Simulation summary

La4SiO2 (Cmcm, No. 63) was studied in r²SCAN (remark: the magnetic order is undecided), where its largest local moment equals 0.09 μB, its magnetization equals 0.06 T and its magnitude of the spin polarisation of the Fermi-level density of states equals 15 %.
ZrFe15Pt40 (P1) was studied in r²SCAN, where its largest local moment equals 3.45 μB, its magnetization equals 0.88 T, its magnitude of the spin polarisation of the Fermi-level density of states equals 54 % and its energy change from FM to the most stable non-FM ordering equals 27 meV per magnetic atom.
Within r²SCAN, Sc2MnNi3 (P63/mmc) is found to have a largest local moment of 3.32 μB, a magnetization of 0.49 T, a magnitude of the spin polarisation of the Fermi-level density of states of 20 % and an energy change from FM to the most stable non-FM ordering of 86 meV per magnetic atom.
In experiments on Sr2MnO4 (I4/mmm), the ordered moment is 2.42 μB (K2NiF4 type, for Mn, along c, neutron diffraction). K2NiF4-type Sr2MnO4 was studied in r²SCAN, where its largest local moment equals 2.43 μB, its magnetization equals 0.00 T and its energy change from FM to the most stable non-FM ordering equals -70 meV per magnetic atom.
Within r2SCAN+U, strontium manganese diphosphate (SrMnP2O7) (P2_1/c, No. 14) is found to have a largest local moment of 4.17 μB, a magnetization of 0.00 T and an energy change from FM to the most stable non-FM ordering of -1 meV per magnetic atom.
Within r²SCAN, CaNi31 (I4/mmm, No. 139) is found to have a largest local moment of 0.87 μB, a magnetization of 0.73 T, a magnitude of the spin polarisation of the Fermi-level density of states of 75 % and an energy change from FM to the most stable non-FM ordering of 33 meV per magnetic atom.
Sc2VTe4 (Cm, No. 8) was studied in r²SCAN, where its largest local moment equals 2.49 μB, its magnetization equals 0.00 T and its energy change from FM to the most stable non-FM ordering equals -21 meV per magnetic atom.
Within r²SCAN, gadolinium oxycyanamide (Gd2O2(CN2)) (P-3m1, No. 164) is found to have a largest local moment of 6.85 μB, a magnetization of 0.00 T and an energy change from FM to the most stable non-FM ordering of -4 meV per magnetic atom.